Simulation summary

* C6H12Li2O12S2 (P-1): r2SCAN+rVV10 √⟨u²⟩ per Cartesian component for Li at 298 K 0.147 angstrom, √⟨u²⟩ per Cartesian component for H at 298 K 0.187 angstrom, √⟨u²⟩ per Cartesian component for C at 298 K 0.110 angstrom, √⟨u²⟩ per Cartesian component for O at 298 K 0.137 angstrom, √⟨u²⟩ per Cartesian component for S at 298 K 0.107 angstrom
* Sn2Co2BaO7 (C2/m): r2SCAN+U √⟨u²⟩ per Cartesian component for Ba at 298 K 0.082 angstrom, √⟨u²⟩ per Cartesian component for Co at 298 K 0.071 angstrom, √⟨u²⟩ per Cartesian component for Sn at 298 K 0.055 angstrom, √⟨u²⟩ per Cartesian component for O at 298 K 0.084 angstrom
* SrPtB2O6 (R-3): r²SCAN √⟨u²⟩ per Cartesian component for Sr at 298 K 0.084 angstrom, √⟨u²⟩ per Cartesian component for Pt at 298 K 0.060 angstrom, √⟨u²⟩ per Cartesian component for B at 298 K 0.074 angstrom, √⟨u²⟩ per Cartesian component for O at 298 K 0.088 angstrom
* AuSr2Sb (Fm-3m): r2SCAN+rVV10 √⟨u²⟩ per Cartesian component for Sr at 298 K 0.112 angstrom, √⟨u²⟩ per Cartesian component for Au at 298 K 0.174 angstrom, √⟨u²⟩ per Cartesian component for Sb at 298 K 0.105 angstrom
* Pb2O(SO4) (C2/m): r²SCAN √⟨u²⟩ per Cartesian component for Pb at 298 K 0.127 angstrom, √⟨u²⟩ per Cartesian component for S at 298 K 0.121 angstrom, √⟨u²⟩ per Cartesian component for O at 298 K 0.161 angstrom
* Cr2Mn3Si3O12 garnet: r2SCAN+U √⟨u²⟩ per Cartesian component for Mn at 298 K 0.088 angstrom, √⟨u²⟩ per Cartesian component for Cr at 298 K 0.056 angstrom, √⟨u²⟩ per Cartesian component for Si at 298 K 0.058 angstrom, √⟨u²⟩ per Cartesian component for O at 298 K 0.074 angstrom
* Pd3Cu (Pm-3m): r²SCAN √⟨u²⟩ per Cartesian component for Pd at 298 K 0.076 angstrom, √⟨u²⟩ per Cartesian component for Cu at 298 K 0.084 angstrom
* vanadium digermanide (VGe2) (P6222): r²SCAN √⟨u²⟩ per Cartesian component for V at 298 K 0.062 angstrom, √⟨u²⟩ per Cartesian component for Ge at 298 K 0.069 angstrom
* x-Ca2SiO4 (P21/c): r²SCAN √⟨u²⟩ per Cartesian component for Ca at 298 K 0.100 angstrom, √⟨u²⟩ per Cartesian component for Si at 298 K 0.081 angstrom, √⟨u²⟩ per Cartesian component for O at 298 K 0.108 angstrom
* titanium tetrachloride (TiCl4) (P21/c): r2SCAN+rVV10 √⟨u²⟩ per Cartesian component for Ti at 298 K 0.173 angstrom, √⟨u²⟩ per Cartesian component for Cl at 298 K 0.215 angstrom
* Al3GaAs4 (P-43m): r²SCAN √⟨u²⟩ per Cartesian component for Ga at 298 K 0.092 angstrom, √⟨u²⟩ per Cartesian component for Al at 298 K 0.090 angstrom, √⟨u²⟩ per Cartesian component for As at 298 K 0.084 angstrom
* Cs2KCuF6 (Fm-3m): r²SCAN √⟨u²⟩ per Cartesian component for Cs at 298 K 0.127 angstrom, √⟨u²⟩ per Cartesian component for K at 298 K 0.110 angstrom, √⟨u²⟩ per Cartesian component for Cu at 298 K 0.090 angstrom, √⟨u²⟩ per Cartesian component for F at 298 K 0.136 angstrom